Calculated properties

Formula & Symmetry & Functional & E_f [eV atom⁻¹] \\
\hline
NpCa₂Cs₂O₆ & C2/m & DFT (r2SCAN) & -2.84 \\
TiCr₂FeO₆ & P1 & r²SCAN+U & -2.46 \\
C₁₂H₁₅N₃O₄ & P1 & r²SCAN+rVV10 & -0.25 \\
Pd₄Sb & I4/m & DFT (r2SCAN) & -0.34 \\